Simulation summary

With PBEsol, we obtain for Ni7CoSiGe7 (Cm, monoclinic) ((100) biaxial strain, ε_∥ = +2.25%, ε_⊥ = 0) (remark: doubtful: the average over energy may be far from the value at the Fermi level itself, and can even change the other way) a density of states within about 0.4 eV of the Fermi level of 0.355 states/eV per atom.

With PBE, we obtain for Cu2AgNi (P4/mmm, tetragonal) a lattice constant a of 3.783 Å, a lattice constant c of 3.667 Å, a density of 9.292 g/cm³ and a mean distance to the nearest neighbour of 2.634 Å.